| Compound | Space group | Case | Functional | Remark | Result |
|---|---|---|---|---|---|
| TiSi2 | Fddd | vacancy-assisted Zn migration, on Si's site, paired with a vacancy of Si, axes a < b < c | r²SCAN | not checked against measurements | solute-vacancy binding energy (positive if they attract) 0.21 eV |
| Mn-doped polar orthorhombic Hf0.5Zr0.5O2 (Pca2₁) with Mn on 6.25% of cation sites and charge-compensating vacancies on 3.12% of O sites | - | stress-free, one quasi-random Hf15Zr15Mn2O62 cell, uniform polarization reversal with the polar and spacer layers swapping roles | r2SCAN+rVV10 | - | mean travel of the anions relative to the cations 0.531 Å; effective charge of an anion over its travel -1.97 e |
| amorphous In-Ga-O with In:Ga = 2:1 | - | In atom (bonded to 6 O; 2.62 Å from the defect) at interstitial H (charge +1; as a hydroxyl; nearest metals In at 2.6 Å, In at 2.6 Å, In at 2.9 Å, In at 3.2 Å and Ga at 3.4 Å) | HSE06 on r2SCAN geometries | such values missed their lab check, which had only other elements; a learned potential made the glass | quadrupole coupling C_Q of ¹¹⁵In -136 MHz |
| the reaction Ru(cymene)* + O* → Ru(cyclo[C(CH(CH3)2)CHCHC(CH2)CHCH])* + OH* on Ru(0001) | - | cymene: p-cymene | r2SCAN+rVV10//rev-vdW-DF2 | this method puts whole depositions too far uphill | reaction energy (each species adsorbed separately) 0.16 eV |
| RhAl | Pm-3m | freestanding 3.13 nm thick membrane with (100) surface orientation, made, 21 atomic layers, both faces Al-terminated | PBEsol on rescaled r2SCAN geometries | - | density of states at the Fermi level 0.435 states/(eV atom) |
| the first intermediate in the aqueous cleavage of the Si-O bond of Si(OSiH3)2(CH3)-OSiH3 (a cluster model of a low-k organosilicate) by HF with acetic acid | - | 3 further explicit waters, etchant at 1 mol/L, its parts already together, associative path; at this point: adduct | B3LYP-D4/C-PCM | - | Si-O distance (bond to the leaving group) 1.765 Å; Si-F distance (new bond) 1.851 Å; angle between the new bond and the bond to the leaving group 174 degrees |
| free-standing monolayer 1T-SnSe2 | - | - | r2SCAN+rVV10 | such values missed their lab check | valence band maximum relative to the vacuum level -6.34 eV |
| zinc blende GaAs | F-43m | Mg_i defect, charge +2, no free-carrier scattering, 1e20 defects/cm³ | HSE06 (partly with r2SCAN force constants) + T-matrix and Boltzmann transport | the same calculation in r2SCAN missed its lab check on dopants that give free carriers; the defect's scattering is probably a little low | lattice thermal conductivity at 200 K 47.0 W/(m K); lattice thermal conductivity at 400 K 24.7 W/(m K); lattice thermal conductivity at 600 K 16.8 W/(m K) |